Simulation summary

formula & space group & case & method & remark & result \\
\hline
the reaction N2H4* → 2 NH2* on Ru(0001) precovered with 5.9 C2H5 per nm² & - & 1.02 nm² cell & harmonic transition-state theory on optB88-vdW//rev-vdW-DF2 & the same calculation in rev-vdW-DF2 missed its lab check on clean surfaces' barriers & lg(k_fwd/s⁻¹) at 200 °C 11.3; lg(k_fwd/s⁻¹) at 300 °C 11.6; lg(k_fwd/s⁻¹) at 400 °C 11.9; log10 of the reverse rate coefficient in s⁻¹ per surface site at 300 °C, for unit coverages of the reacting species -3.8 \\
the reaction N2H4* → 2 NH2* on Mo(321) precovered with 12.6 NH per nm² & - & 1.11 nm² cell & r2SCAN+rVV10//rev-vdW-DF2 & the same calculation in rev-vdW-DF2 missed its lab check on clean surfaces' barriers; the barrier may be too high, as the path starts above the reactants' lowest state; any barrier to entering the layer is left out & saddle-point energy with respect to the gaseous reactant -0.65 eV \\
reaction Ir(cod)(Cp)* → Ir(cyclo[CCHCHCHCH])(cod)* + H* on Ir(211) precovered with 7.7 CO per nm² & - & 1.82 nm² cell, cod: 1,5-cyclooctadiene & RPBE//rev-vdW-DF2 & the saddle has no imaginary mode on a rigid slab; the barrier may be too low, as DFT didn't follow the whole path; any barrier to entering the layer is left out & saddle-point energy with respect to the gaseous reactant 1.86 eV \\
reaction of adsorbed Rh(acac)3 with adsorbed O to Rh(acac)2* + CH₃C(O)₂CHC(CH₃)O* on Rh(211) & - & acac: acetylacetonate & RPBE//rev-vdW-DF2 & this method puts whole depositions too far uphill & reaction energy relative to isolated adsorbed species, without coadsorbate interactions 0.35 eV \\
ordered Ga₀.₇₅Al₀.₂₅P & P4̄3m & Sr_Ga, ordered compound, μi set to the pure elements & rev-vdW-DF2 with HSE06 band edges & not converged with the cell's size; not checked against measurements & defect formation energy with EF halfway between the VBM and CBM 1.44 eV; lowest-formation-energy charge state at midgap -1 e \\
4H-SiC & - & Si_C-Si_C pair, 4H polytype, charge +1, spin 1/2, on the hexagonal site of C and the hexagonal site of C, about Cs symmetry, nucleus: Si with 2 C at 1.81 Å and 2 Si at 2.17 Å, 2.17 Å from the atom with the most spin & DFT-HSE06 & the isotropic part lacks core polarization & ²⁹Si a_iso -23.9 MHz; silicon-29 dipolar hyperfine coupling constant (A∥ − A_iso)/2 -24.3 MHz \\
W₂N & I4₁/amd & free-standing 0.93 nm diameter [100] nanowire, 24 atoms per unit cell, composition W₁₆N₈, T = 300 K, transport along the wire axis & DFT-r2SCAN & not checked against measurements & ballistic conductance at -0.2 eV relative to the Fermi level 4.44 G₀; ballistic conductance at -0.1 eV relative to the Fermi level 3.99 G₀; ballistic conductance at +0.1 eV relative to the Fermi level 4.88 G₀; ballistic conductance at +0.2 eV relative to the Fermi level 5.33 G₀ \\
a Si vacancy with N in place of C beside it near the interface of nitrided SiO2 on the polar faces of 4H-SiC & - & 3.2 Å into the 4H-SiC from interface 1, the Si face, (0001), of 4H-SiC against nitrided SiO2 & TASK & one site in one model; the defect moves or rebonds away from this site; its rebonding leaves an atom further out short of a bond; a broken-symmetry spin state; the same calculation in HSE06 missed its lab check & position of the +2/0 charge transition level relative to the valence-band maximum of 4H-SiC 0.06 eV \\
Hf(NH₂)F₄* + H* -> Hf(NH₂)F₃* + HF* on Hf/N-terminated HfN (100) & - & - & harmonic transition-state theory on rev-vdW-DF2 & this method missed its lab check on barriers; a much lower path may exist; the path's real top is probably higher; probably too high; only an estimate, as no saddle converged; a reactant or product has no intact minimum & log10 k_fwd (s⁻¹ per site, unit coverages) at 200 °C -31.2; log10 k_fwd (s⁻¹ per site, unit coverages) at 300 °C -23.3; log10 k_fwd (s⁻¹ per site, unit coverages) at 400 °C -17.8 \\
otherwise Cl-passivated Si(001)-(2 × 1) surface & - & reaction F* + H* → HF(g) (recombinative desorption) at the two atoms of one dimer (Si-F and Ge-H), simulation cell of area 2.36 nm² & HSE06-D3(BJ)//r2SCAN+rVV10 & r2SCAN+rVV10 missed its lab check on barriers & reaction barrier 2.45 eV; reverse barrier from the adsorbed products 0.12 eV; maximum rise in energy from any state to a later one on the full reaction and desorption profile 2.65 eV \\
(101) face of α-cristobalite SiO₂ carrying 4.9 F per nm² and then 3.7 added HF per nm² & - & recoil ejection of OSiF2(OH) from the surface, one run with OSiF₂(OH) recoiling as a unit at an initial 12.48 eV along the outward normal, bound to the surface by 1 O–Si bond, its O starting 2.60 Å below the uppermost atom, 1.63 nm² supercell at 0 K & r2SCAN molecular dynamics & - & normal component of the OSiF₂(OH) kinetic energy after 152.47 fs 0.84 eV; normal component of the OSiF₂(OH) kinetic energy after 195.97 fs 0.57 eV; normal component of the OSiF₂(OH) kinetic energy after 248.18 fs 0.39 eV \\
a free-standing (100) film of 6 cation layers cut from antipolar orthorhombic (Pbca) ZrO2 & - & indexed on a 10.1 × 5.3 × 5.1 Å cell, with 2 × (O replaced by 2 F) on each face per 27 Å² cell & r2SCAN on r2SCAN+rVV10 geometries & not checked against measurements; the bare film is only metastable & reaction energy ΔEr of the pristine film with HF, releasing H₂O, per O replaced by 2 F (negative if favourable) -2.559 eV \\